{"compound": "bare Pd(111)", "system": "ordered monolayer of the thiol C12H26S (R-SH → RS* + ½ H2, R = dodecyl), 3.81 molecules per nm², 1 per cell", "method": "optB88-vdW on rev-vdW-DF2 geometries", "remark": "this kind of calculation missed its lab check; r2SCAN+rVV10's magnetism here may be an artefact; such changes were mostly too negative; noisy by about 0.05 eV", "work function shift relative to the uncoated surface [eV]": -1.57}
{"compound": "V single atom on free-standing 1H-phase MoS2 monolayer with one Re dopant occupying one Mo site", "system": "saddle-point geometry for through-sheet diffusion", "method": "r²SCAN+rVV10", "distance from the sheet's mid-plane [Å]": 0.00, "net Bader charge of V [e]": 1.20, "Hirshfeld moment on V [μB]": 0.00, "net spin magnetization [μB]": 0.0, "closest V–Re distance [Å]": 2.26, "closest V–Mo distance [Å]": 2.33}
{"compound": "gas-phase reaction CH2CNCCH → CHCNC + CH2", "method": "a collision-limit estimate on ωB97M-V//PBE0-D3(BJ) with Lindemann falloff", "remark": "not checked against measurements; the products need a change of spin", "log k upper limit (base 10, k in s⁻¹) at 300 °C and 100 Pa N2": -18.8}
{"compound": "AlN (aluminium nitride)", "system": "Na_Al center, total magnetic moment 2 μB for q = 0 and 1 μB for q = -1, metastable configuration at q = -1", "method": "HISS", "remark": "this method missed its lab check", "(0/-1) defect level above the top of the valence band [eV]": 1.85, "(0/-1) defect level below the bottom of the conduction band [eV]": 4.77}
{"compound": "initially bare 4H-SiC(11-20) after adsorption of 7.5 F per nm²", "system": "removal of one surface atom as SiF4(g), 1.07 nm² surface cell", "method": "r²SCAN+rVV10", "remark": "not checked against measurements; an upper bound", "lowest removal energy found among the sites, with any ligands supplied by the surface [eV]": 4.05}
{"compound": "hydroxylated anatase-phase TiO2 (001), terminal OH site density 4.7 per nm²", "system": "reaction O-Ti(NMe2)3* + O3 → O-Ti(NMe2)2(NMeCH2-OOOH)* (oxidant's insertion; following O-H* + Ti(NMe2)4 → O-Ti(NMe2)3* + HNMe2; the grafted Ti is bonded to one O of the surface), 1.28 nm² surface cell", "method": "transition-state theory on r²SCAN+rVV10", "remark": "not checked against measurements; an electron probably moves on adsorption; one determinant describes ozone poorly; the starting surface has a lower form; the surface has already gained unpaired spins", "log10 k_ads→TS (k in s⁻¹) at 100 °C": 7.3, "log10 k_ads→TS (k in s⁻¹) at 200 °C": 8.4, "log10 k_ads→TS (k in s⁻¹) at 300 °C": 9.2, "log10 k_ads→TS (k in s⁻¹) at 400 °C": 9.8}
{"compound": "amorphous Ga-Zn oxide (Ga:Zn = 5:1)", "system": "Ga atom (bonded to 5 O; to 6 O without the defect; 2.43 Å from the defect) at an O vacancy with two H 2.7 and 4.2 Å away (charge +2; as one H on metal and a hydroxyl; the missing O was bonded to 3 Ga; the metals nearest to the vacant site are Ga at 2.0 Å, Ga at 2.1 Å, Ga at 2.4 Å, Ga at 2.8 Å and Ga at 3.4 Å)", "method": "r²SCAN", "remark": "not checked against measurements; a learned potential made the glass; without the cell's charged background, about 0.2 eV higher per unit of positive charge; with the core hole its sign may differ", "initial-state chemical shift of the Ga 1s binding energy from its mean in the defect-free film [eV]": -0.43, "Ga 1s BE shift (initial state only, same atom, defective minus pristine) [eV]": 0.16}
{"compound": "rhombohedral diantimony tritelluride", "space_group": "R-3m", "system": "Rh_Sb center, Δμ_i = 0 for all elements, relative to the elemental phases", "method": "r²SCAN+rVV10 with HSE06 band edges", "remark": "an unsure finite-size correction; not checked against measurements", "formation energy with the Fermi level at midgap [eV]": -0.22, "preferred defect charge q with the electron chemical potential at mid-gap [e]": 0.00}
{"compound": "cyclo[C(CH2)CHCHCHCH] adsorbed on Ir(211) precovered with 3.7 O per nm²", "system": "1.09 nm² cell", "method": "optB88-vdW//rev-vdW-DF2", "remark": "the same calculation in rev-vdW-DF2 missed its lab check on clean surfaces", "adsorption energy E_ads (negative = bound) [eV]": -3.07, "change in E_ads with respect to the pristine surface (positive = less strongly bound) [eV]": 0.78}
{"compound": "monoclinic zirconium(IV) oxide", "space_group": "P21/c", "system": "N_O–N_O center, charge state +1, total spin 1/2, O sites with CN = 3 (avg. O–Zr 2.09 Å) and CN = 3 (avg. 2.09 Å), point group ≈ C1", "method": "r²SCAN on HSE06 geometries", "net spin magnetization summed over all N sites [electrons]": 0.82, "net spin magnetization summed over all O sites [electrons]": 0.09, "net spin magnetization summed over all Zr sites [electrons]": 0.10}
{"compound": "the reaction AlH(CH3)2* → AlH(CH3)* + CH3* on Al/Co-terminated CoAl(110) precovered with 6.6 Cl per nm²", "system": "0.91 nm² cell", "method": "RPBE//rev-vdW-DF2", "remark": "the barrier may be too high, as the path starts above the reactants' lowest state; further bonds break past the saddle", "forward barrier E_a,fwd, referenced to the adsorbed reactant [eV]": 0.59, "energy of the activated complex relative to the reactant in the gas phase [eV]": -0.31}
{"compound": "bilayer of H-WSTe (S-W-Te from the bottom) in AbA CbC stacking", "system": "stacking written from the bottom layer up, anion sites capitalized", "method": "HSE06-D3(BJ) on r²SCAN+rVV10 geometries", "remark": "not checked against measurements", "potential step (top vacuum minus bottom vacuum) [mV]": 2840.3}
{"compound": "uncovered (110) face of tungsten", "system": "Ga atom (in C2H6Ga; bonded to 2 C, and to 4 W of the surface) of the adsorbed product of the step GaMe3 → GaMe2* + Me*, at a coverage of 0.88/nm²", "method": "r²SCAN ΔSCF on r²SCAN+rVV10 geometries", "remark": "its lab check passed, but had no case like this; its calibration, in a metal, may not carry over; the product may have lower forms", "Ga 2p3/2 binding energy (referenced to the Fermi level, calibrated to one measured line) [eV]": 1116.10}
{"compound": "InP", "space_group": "F-43m", "system": "P vacancy at the P core of the 30° Shockley partial, Burgers vector 1/6⟨112⟩, line along ⟨110⟩, glide plane (111), core structure: glide set, with its core atoms paired along the line, one defect per 16.7 Å of line", "method": "r²SCAN", "remark": "this method missed its lab check in Si", "segregation energy to the dislocation for charge state 0, sign chosen so that positive means attraction [eV]": 1.10}
{"compound": "adsorbed N(CH3)2 on Al-terminated Al3Ti(110) carrying 8.6 pre-adsorbed C per nm²", "system": "surface cell area 1.4 nm²", "method": "rev-vdW-DF2", "remark": "this method missed its lab check on clean surfaces; the surface itself rearranges; the layer rearranges into a lower form than its reference; the layer has a lower arrangement that the search missed; may include a further rebuilding of the surface", "formation energy (gas-phase references: CH4, NH3, H2) [eV]": -0.41, "change in E_ads with respect to the pristine surface (positive = less strongly bound) [eV]": -1.17}
{"compound": "gas-phase protolysis Cu(dmap)2 + (CH3)2NNH2 → Cu(CH3N(CH3)NH)(dmap) + Hdmap", "system": "Hdmap: 1-dimethylamino-2-propanol, dmap: 1-dimethylamino-2-propoxide", "method": "ωB97M-V//ωB97X-D3(BJ)", "remark": "this method missed its lab check on activation energies; the saddle lies below the separated products", "enthalpy of the doublet transition state relative to the separated reactants at 298 K [kJ mol⁻¹]": 15.5}
{"compound": "Mg3CdTe4", "space_group": "P-43m", "system": "Zr on Mg's site, an ordered alloy", "method": "DD-RSH-CAM", "zero-phonon energy for electron capture at a centre of charge +2 [eV]": 2.09, "reorganization energy for electron capture by the q = +2 defect [eV]": 0.28, "avg. phonon energy (e⁻ capture at q = +2) [meV]": 23, "Huang–Rhys factor (lower bound) for electron capture in the +2 charge state": 12.3, "classical NMP barrier (e⁻ capture, initial charge state +2) [eV]": 2.97, "emission maximum assuming radiative electron capture by a center of charge +2 [eV]": 1.81}
{"compound": "a-Ga-Zn-O (cation ratio Ga:Zn = 1:1)", "system": "O atom (neighbours Ga at 1.84 Å (which has 3 O), Ga at 1.90 Å (4 O), Zn at 1.96 Å (4 O); 2.84 Å from the defect) at an O vacancy holding one H (charge +1; as H on metal; the missing O was bonded to 1 Ga and 3 Zn; nearest metals Ga at 1.9 Å, Zn at 2.1 Å, Zn at 2.7 Å, Ga at 2.8 Å and Zn at 3.1 Å)", "method": "LAK on r²SCAN geometries", "remark": "such values missed their lab check; a learned potential made the glass", "electric quadrupole coupling constant C_Q of the O-17 nucleus [MHz]": 5.37, "quadrupolar asymmetry parameter η_Q": 0.59}
{"compound": "alpha-quartz silicon(IV) oxide", "space_group": "P3221", "system": "C_O–K_i center, q = +1, S = 1, approximate C1 symmetry", "method": "DD-PBE0 on HSE06 geometries", "remark": "such values missed their lab check; not corrected for spin contamination", "ZFS parameter D (spin-spin only) [MHz]": 24614, "spin-spin ZFS parameter abs(E_SS) [MHz]": 213}
{"compound": "Ti3SiC2 (titanium carbosilicide)", "space_group": "P63/mmc", "system": "vacancy-mediated zirconium diffusion, substitutional on the Si site, paired with V_Si", "method": "r²SCAN", "remark": "not checked against measurements", "solute–vacancy binding energy (positive = attractive) [eV]": -0.07}
{"compound": "Ge(100)-(2×1), with one OH and one H on each dimer, and every OH on the same side of the row", "system": "Ru atom (in HO4Ru; bonded to 4 O) of reacted RuO4 (turned into HO4Ru (with H from the slab, on Ge)), coverage 0.78 per nm²", "method": "HSE06 ΔSCF on r²SCAN+rVV10 geometries", "remark": "its lab check passed, but had no case like this; its calibration, in a metal, may not carry over; other products may be lower; less sure, as electrons probably drifted into a level that the hole pulls down; less sure for a transition metal in a compound", "Ru 3d5/2 binding energy (referenced to the vacuum level of the adsorbate-free surface, calibrated to one measured line) [eV]": 287.71}
{"compound": "GaAs (gallium monoarsenide)", "system": "Na_Ga center, charge -1, spin 1/2, about C3v symmetry, nucleus: Na with 4 As at 2.65 to 2.68 Å, part of the defect, 2.68 Å from the atom with the most spin", "method": "r²SCAN on HSE06 geometries", "remark": "the isotropic part lacks core polarization", "a_iso(²³Na) [MHz]": 11.8, "²³Na axial hyperfine parameter b (with A∥ = a + 2b) [MHz]": 8.46}
{"compound": "fourth transition state in the aqueous cleavage of the Ge-N bond of GeF3-NHGe(OH)3 (a cluster model of the oxidised surface of a nitride of Ge) by acid hydrolysis with H3O⁺", "system": "3 further explicit waters, etchant at 1 mol/L, associative path; at this point: Ge-O forms", "method": "B3LYP-D4/C-PCM", "Ge–N(leaving group) distance [Å]": 2.026, "imag. freq. (abs. value) [cm^-1]": 58, "internuclear distance of the nascent Ge–O bond [Å]": 2.989, "angle θ between the incipient bond and the bond to the leaving group (LG) [deg]": 96}
{"compound": "amorphous In-Ga-Zn oxide (In:Ga:Zn = 2:1:1)", "system": "O atom (bonded to 3 In and 1 Ga; 3.79 Å from the defect) at interstitial H (charge +1; as a hydroxyl; nearest metals In at 2.5 Å, In at 2.5 Å, Ga at 2.5 Å, Ga at 2.5 Å and In at 2.9 Å)", "method": "HSE06 on r²SCAN geometries", "remark": "such values missed their lab check; a learned potential made the glass", "electric quadrupole coupling constant C_Q of the O-17 nucleus [MHz]": 2.94}
{"compound": "IrSi (iridium monosilicide)", "space_group": "Pnma", "system": "Hf_Ir center", "method": "r²SCAN", "remark": "not checked against measurements", "heat of solution of hafnium (references: bulk Hf and bulk Ir) [eV]": 0.39}
{"compound": "an extra Zr atom in amorphous W2C", "system": "relaxed from the largest voids, mean over sites", "method": "r²SCAN", "remark": "this method missed its lab check; a learned potential made the glass; a lower path may be missing; an estimate, as the glass settled further at some sites; other atoms move most in some hops; single hops understate the barrier to diffusion", "saddle-point solution energy of the lowest-barrier hop vs. bulk Zr [eV]": 2.72}
{"compound": "GaAl3P4", "space_group": "P-43m", "system": "W_Ga center, atomically ordered alloy", "method": "r²SCAN", "remark": "the spin is unsure", "unpaired electron count at charge +2": 1, "unpaired electron count at charge +1": 2, "unpaired electron count at charge -1": 0.0, "W local moment for q = +2 (PAW sphere) [μB]": 0.83, "W local moment for q = +1 (PAW sphere) [μB]": 1.54}
{"compound": "a-In-Ga-O (cation ratio In:Ga = 1:1)", "system": "Ga atom (bonded to 4 O at 1.84 to 1.95 Å), quenched sample no. 7, free of defects", "method": "HSE06 on r²SCAN geometries", "remark": "such values missed their lab check; a learned potential made the glass", "⁷¹Ga quadrupole coupling constant (C_Q) [MHz]": 17.5}
{"compound": "gaseous V(SMe)4", "system": "name: tetrakis(methanethiolato)vanadium", "method": "G0W0@ωB97X-D3(BJ)//ωB97X-D3(BJ)", "remark": "not checked against measurements", "electron binding energy of occupied level 1, numbered downward from the highest with degenerate levels taken together [eV]": 8.5, "electron binding energy of occupied level 2, numbered downward from the highest with degenerate levels taken together [eV]": 8.6, "electron binding energy of occupied level 3, numbered downward from the highest with degenerate levels taken together [eV]": 9.3, "electron binding energy of occupied level 4, numbered downward from the highest with degenerate levels taken together [eV]": 9.8, "electron binding energy of occupied level 5, numbered downward from the highest with degenerate levels taken together [eV]": 9.9, "electron binding energy of occupied level 6, numbered downward from the highest with degenerate levels taken together [eV]": 10.0}
{"compound": "aqueous cleavage of the Si-O bond of Si((CH2)3NH2)(OH)2-OSiH3 (a cluster model of a low-k film or a silane's monolayer) by acid hydrolysis with H3O⁺", "system": "3 added explicit waters, c(etchant) = 1 mol/L, along the associative path", "method": "ωB97M-V/SMD//B3LYP-D4", "remark": "this method missed its lab check; the change with temperature is unreliable", "effective activation Gibbs energy at 80 °C (maximum rise above the lowest preceding minimum, reactants included) [kJ mol⁻¹]": 90.7, "common logarithm of the transition-state theory (TST) rate per bond per second in 1 molar etchant at 80 °C": -0.6, "effective activation Gibbs energy at 160 °C (maximum rise above the lowest preceding minimum, reactants included) [kJ mol⁻¹]": 93.1, "common logarithm of the transition-state theory (TST) rate per bond per second in 1 molar etchant at 160 °C": 1.7}
{"compound": "β-Si3N4(0001) with 6.0 NH2 and 6.0 NH per nm²", "system": "band of the symmetric N-H stretch of NH2 bonded to Si (one mode per cell) at the reacting site after the step N-H* + Hf(NEtMe)4 → N-Hf(NEtMe)3* + HNEtMe, 1.5 nm² cell", "method": "r²SCAN+rVV10", "remark": "not checked against measurements; the product may have lower forms", "infrared intensity per cell for polarization perpendicular to the surface [km/mol]": 0.8}
{"compound": "a-In-Ga-O (cation ratio In:Ga = 1:5)", "system": "O atom (bonded to 3 Ga; 2.83 Å from the defect) at an O vacancy holding two H (charge +2; as one H on metal and a hydroxyl; the missing O was bonded to 3 Ga; nearest metals Ga at 1.9 Å, Ga at 1.9 Å, Ga at 3.1 Å, Ga at 3.8 Å and Ga at 3.9 Å)", "method": "r²SCAN", "remark": "not checked against measurements; a learned potential made the glass; without the cell's charged background, about 0.2 eV higher per unit of positive charge; with the core hole its sign may differ", "initial-state chemical shift of the O 1s binding energy from its mean in the defect-free film [eV]": 0.00, "O 1s BE shift (initial state only, same atom, defective minus pristine) [eV]": 0.13}